Simulation summary

compound, symmetry, case, lab value, method, remark, result
Pb2RuBiO6, -, "(001)-oriented film, with a thickness of about 8 Å, orientation given in the ordered crystal's own axes", -, r2SCAN meta-GGA, not the ground state, ionization energy 4.46 eV
Ti2IrRh, Cmcm, "(001) surface, 8.5 Å film", -, r2SCAN meta-GGA, -, surface energy 2.33 J/m2
Sc2ZrNiAu2Al3, -, "(010)-oriented film, ~12 Å thick ({10-10} of the parent hexagonal lattice), outermost Au replaced by Ag", -, DFT-LDA, -, density of states within about 0.2 eV of the Fermi level 0.768 states/eV per atom
rhombohedral AuSb(11-20) surface, No. 166, film 6.1 angstroms in thickness, -, HSE06 hybrid DFT, -, work function 4.68 eV
tetragonal La2AgSn2, No. 127, -, -, r2SCAN meta-GGA, -, volume 29.2 Å³/atom
monoclinic Si6CGe5, No. 5, -, -, WC, doubtful: it includes the strain energy of another functional's geometry, formation energy 0.10 eV/atom
triclinic Rb3RhF6, No. 2, "neutral missing Rb atom (7-fold site), 30-site supercell", -, r2SCAN+D3(BJ), -, net spin moment of the cell 1 μB; largest spin moment on one atom 0.322 μB
monoclinic RuFeP4, No. 10, "neutral missing Ru atom, 24-atom supercell, elemental reference states", -, r2SCAN meta-GGA, -, formation energy 4.30 eV
Co2Ag3Cu, P3m1, "(11-20) surface, 8.1 Å film", -, HSE06 hybrid DFT, -, work function 4.03 eV
triclinic Sc2Bi3SbTe9, No. 1, "neutral antisite Te on the Sc sublattice (site 2 of 2), 30-site supercell", -, r2SCAN+D3(BJ), -, computed gap between filled and empty levels 0.000 eV
tetragonal Cd4ZnS4Te, No. 119, -, -, GGA-PBEsol, -, mean electron effective mass 0.09 m_e
rhombohedral CaTaAs2, No. 166, "substitutional Sr on the Ca site, sublattice concentration 1/7", -, SOGGA11, doubtful: it includes the strain energy of another functional's geometry, substitution energy 0.29 eV
hexagonal MoAl5, No. 182, "substitutional In on the Mo site, sublattice concentration 1/8", -, r2SCAN meta-GGA, -, density of states within about 0.4 eV of the Fermi level 0.275 states/eV per atom
hexagonal MgCo6P4, No. 187, -, -, HSE06 hybrid DFT, -, density of states within about 0.4 eV of the Fermi level 0.382 states/eV per atom
GaAl4PAs4, Cm, "(010) surface, 4.0 Å film", -, HISS, -, electron affinity 3.48 eV
tetragonal Sc4RuCo, No. 97, -, -, GGA-PBEsol, -, computed band gap 0.00 eV
monoclinic NaMn3O6(010) surface, No. 12, film 4.2 angstroms in thickness, -, SOGGA, -, largest spin moment on one atom 3.099 μB
HfVO4, C2/m, "S substituting for O (site 1 of 4), 1 in 24", -, r2SCAN+D3(BJ), -, net spin moment of the cell 6 μB; largest spin moment on one atom 0.809 μB
tetragonal Hf3In4, No. 127, -, -, GGA-PBEsol, -, formation energy -0.09 eV/atom
CdZnSiO4, Cm, -, -, DD-RSH-CAM, -, computed widest gap near the Fermi level 4.674 eV; computed gap between filled and empty levels 4.674 eV
rhombohedral TaNb2C2(11-20) surface, No. 166, film 4.7 angstroms in thickness, -, GGA-PBEsol, -, density of states within about 0.2 eV of the Fermi level 0.789 states/eV per atom
tetragonal SrIrNiSb2, No. 129, -, -, HSE06 hybrid DFT, -, computed band gap 0.00 eV
NaCl-type ZnSe, -, -, "ZnSe (F-43m): Poisson's ratio 0.28 (polycrystal, CVD), longitudinal speed of sound 4.27 km/s (298 K), transverse speed of sound 2.46 km/s; ZnSe (cubic, F-43m): Debye temperature 273 K (300 K)", DFT-LDA, -, Poisson's ratio (Hill average) 0.296; longitudinal speed of sound in a polycrystal 4.677 km/s; transverse speed of sound in a polycrystal 2.516 km/s; elastic Debye temperature 319.6 K
triclinic KCl3(001) surface, No. 2, film 22.8 angstroms in thickness, -, GGA-PBEsol, -, ionization energy 7.09 eV